## tetragonal Mg2 Na1 Pd2 Pt1 (space group P4/mmm)
r²SCAN results
heat of formation: -0.57 eV atom⁻¹

## trigonal Cu1 I2 Po1 Sb1 (space group P3m1)
HSE06+D3 results
heat of formation: -0.18 eV atom⁻¹

## tetragonal Co1 Ti2 W5 (space group P4/mmm)
r²SCAN results
heat of formation: -0.12 eV atom⁻¹

## monoclinic Br1 I1 Te1 (space group P21)
r2SCAN+D4 results
heat of formation: -0.17 eV atom⁻¹

## Ag3AsI6 (space group C2/m)
r2SCAN+rVV10 results
heat of formation: -0.22 eV atom⁻¹

## K8Li6Be6SiF30 (space group Pm-3)
r2SCAN+rVV10 results
heat of formation: -3.35 eV atom⁻¹

## tetragonal Al5 Co1 Li1 (space group P4/mmm)
r²SCAN results
heat of formation: -0.25 eV atom⁻¹

## tetragonal Pd8 Pt11 Zn5 (space group P4/mmm)
r²SCAN results
heat of formation: -0.31 eV atom⁻¹

## trigonal Na2 Pb1 Se2 (space group P-3m1)
r2SCAN+rVV10 results
heat of formation: -0.98 eV atom⁻¹

## tetragonal Fe1 O6 Pb2 V1 (space group I4mm)
r2SCAN+U results
heat of formation: -1.79 eV atom⁻¹

## tetragonal H4 La1 (space group I4/mmm)
r2SCAN+rVV10 results
heat of formation: -0.31 eV atom⁻¹

## Rb2CdGeO4 (space group I-4)
r²SCAN results
heat of formation: -1.74 eV atom⁻¹

## Sb2S3 (space group R-3m)
r²SCAN results
heat of formation: -0.22 eV atom⁻¹
expt.: Sb2S3 (phase not stated): formation enthalpy = -33.9 kcal/mol, or -0.294 eV/atom (lilac form; from rhombic S)

## YSnSbO6 (space group P21/c)
HSE results
heat of formation: -2.15 eV atom⁻¹

## trigonal Al4 H3 Si4 Sr4 (space group P3m1)
r²SCAN results
heat of formation: -0.51 eV atom⁻¹

## hexagonal Co1 Nb1 P2 (space group P-6m2)
GGA-PBEsol results
heat of formation: -0.87 eV atom⁻¹